DFT results

Q: What does r2SCAN+rVV10 give for GaLiPo₂ (space group I-42d)?
A: The volumetric mass density is 6.34 g cm⁻³, the ΔE vs. competing phases is 18 meV per atom and the cohesion energy is 2.87 eV atom⁻¹.